Simulation summary

We ran r2SCAN meta-GGA on the recoil ejection of AlCl from the surface of aluminum (100) (clean starting surface, added chlorine coverage 3.1 nm⁻²) (kick along the outward normal to the group fragment of 1 Al and 1 Cl as a whole with ligands that it shared with its neighbours, which has 6 Al-Al and 1 Cl-Al bonds to the surface and whose Al lies 3.98 Å below the highest atom, 1.27 nm² cell at 0 K) and found that its average Al–Al bond distance to the substrate before the kick is 2.77 angstrom, its bond length d_Cl–Al to the substrate before the impulse is 2.30 angstrom, its d_Al–Cl (intragroup, before kick) is 2.33 angstrom, its Q_Bader(group) before recoil is -0.54 e, its net Bader charge of the kicked aluminum atom prior to recoil is 0.33 e and its pre-recoil average Bader net charge of the aluminum atoms bonded to it is 0.28 e.